Sb5O6(PO4) (P212121, orthorhombic) by r²SCAN => high-frequency relative permittivity 4.43, ionic dielectric constant 16.5, real part of the refractive index 2.10, optical anisotropy Δn 0.110, sub-bandgap reflectance 0.127, αe 31.3 Å³ per formula unit
BaCaTe4 (P4/nbm, tetragonal) by HSE => high-frequency relative permittivity 8.17, real part of the refractive index 2.86, optical anisotropy Δn 0.661, sub-bandgap reflectance 0.232, αe 34.9 Å³ per formula unit